DFT results

MgPd3Pt2 (space group No. 11); DFT (r2SCAN); nearest-neighbour bond length d(Mg–Pd): 2.73 angstrom; nearest-neighbour bond length d(Mg–Pt): 2.73 angstrom; nearest-neighbour bond length d(Pd–Pt): 2.74 angstrom
Ni2NbSn (space group P63/mmc); DFT (r2SCAN); plasma frequency ω_p: 2.77 eV; Fermi velocity v_F (rms): 2.49 ×10⁵ m/s; resistivity–mean free path product (ρλ): 16.6 ×10⁻¹⁶ Ω m²; smallest intraband plasma frequency: 2.63 eV; maximum plasma frequency: 2.84 eV; product of resistivity and electron mean free path along the most favourable axis: 16.0 ×10⁻¹⁶ Ω m²
CaFeO3 (space group P21/c); r2SCAN+U; electric field gradient V_zz at Ca: -1.95 ×10²¹ V/m²; (V_xx − V_yy)/V_zz at the Ca site: 0.66; modulus of the calcium nuclear quadrupole coupling e²Qq/h: 1.93 MHz; highest Ca NQR frequency: 0.394 MHz
Ca3Pd2Zn3 (space group No. 63); DFT (r2SCAN); ε″ (interband, 0.5 eV): 107; ε″ (interband, 0.75 eV): 55; ε″ (interband, 1 eV): 35; ε″ (interband, 1.25 eV): 23; ε″ (interband, 1.5 eV): 17; ε″ (interband, 2 eV): 13
Ti3VO8 (space group No. 21); r2SCAN+U; average Ti Bader charge: 2.39 e; average V Bader charge: 2.18 e; average O Bader charge: -1.17 e
LiPb2PdO6 (space group No. 14); DFT (r2SCAN); ε″ (interband, 3 eV): 6.2; ε″ (interband, 5 eV): 6.0
YbIrSi (space group No. 62); DFT (r2SCAN); absorption cross section per unit volume of a small sphere in water from 400 to 700 nm: 16 μm²/μm³; absorption cross section per unit volume of a small sphere in water from 700 to 1350 nm: 6.2 μm²/μm³
CeCo2Si2 (space group I4/mmm); DFT (r2SCAN); Ce 5d PDOS at E_F (states/eV/Ce atom): 0.63; Ce 4f PDOS at E_F (states/eV/Ce atom): 1.43; Co 3d PDOS at E_F (states/eV/Co atom): 0.68; Si 3p PDOS at E_F (states/eV/Si atom): 0.31